Simulation summary

| Crystal | Theory | Remark | Result |
|---|---|---|---|
| breakdown of Mo(C₂H₄)F₅ already adsorbed on molybdenum (110) into MoF₅* and C₂H₄* | harmonic transition-state theory on optB88-vdW//rev-vdW-DF2 | the same calculation in rev-vdW-DF2 missed its lab check on barriers | log10(k_f/s⁻¹) at 200 °C 12.2; log10(k_f/s⁻¹) at 300 °C 12.3; log10(k_f/s⁻¹) at 400 °C 12.4; log10 of the site-normalized backward rate constant in s⁻¹ at unit coverages, 300 °C -0.2 |
| elementary step RuOF₄* + Si* → RuOF₃* + SiF* on Ru(0001) | harmonic transition-state theory on r²SCAN+rVV10//rev-vdW-DF2 | the same calculation in rev-vdW-DF2 missed its lab check on barriers | log10 k_fwd (s⁻¹ per site, unit coverages) at 200 °C 7.7; log10 k_fwd (s⁻¹ per site, unit coverages) at 300 °C 8.7; log10 k_fwd (s⁻¹ per site, unit coverages) at 400 °C 9.4; log10 of the site-normalized backward rate constant in s⁻¹ at unit coverages, 300 °C -6.8 |
| reaction Rh(Cp)* → Rh* + (Cp)* on Rh(111) | harmonic transition-state theory on r²SCAN+rVV10//rev-vdW-DF2 | the same calculation in rev-vdW-DF2 missed its lab check on barriers; DFT didn't follow the whole path; the slab's lower magnetic state isn't used | log10(k_f/s⁻¹) at 200 °C 5.2; log10(k_f/s⁻¹) at 300 °C 6.3; log10(k_f/s⁻¹) at 400 °C 7.1; log10 of the site-normalized backward rate constant in s⁻¹ at unit coverages, 300 °C 7.2 |
| step in which adsorbed MoCl₄ and adsorbed SiH₃ react to give adsorbed MoCl₃ and adsorbed SiH₃Cl on Si-terminated tetragonal MoSi₂(112) | harmonic transition-state theory on RPBE//rev-vdW-DF2 | further bonds break past the saddle | log10 k_fwd (s⁻¹ per site, unit coverages) at 200 °C 1.6; log10 k_fwd (s⁻¹ per site, unit coverages) at 300 °C 3.2; log10 k_fwd (s⁻¹ per site, unit coverages) at 400 °C 4.4; log10 of the site-normalized backward rate constant in s⁻¹ at unit coverages, 300 °C -6.2 |
| CH₃NC(CH₃)NCH₂* → CH₃NC(CH₃)NCH* + H* on Ir(111) | harmonic transition-state theory on RPBE//rev-vdW-DF2 | - | log10(k_f/s⁻¹) at 200 °C 5.4; log10(k_f/s⁻¹) at 300 °C 6.7; log10(k_f/s⁻¹) at 400 °C 7.6; log10 of the site-normalized backward rate constant in s⁻¹ at unit coverages, 300 °C 6.8; log₁₀ of the surface reaction probability per collision from the gas phase at 300 °C -0.1 |
| the reaction TiBr3* → TiBr2* + Br* on Si/Ti-terminated C54-TiSi2(131) (axes a < b < c) | harmonic transition-state theory on rev-vdW-DF2 | this method missed its lab check on barriers | log10(k_f/s⁻¹) at 200 °C 7.2; log10(k_f/s⁻¹) at 300 °C 8.1; log10(k_f/s⁻¹) at 400 °C 8.8; log10 of the site-normalized backward rate constant in s⁻¹ at unit coverages, 300 °C 6.3 |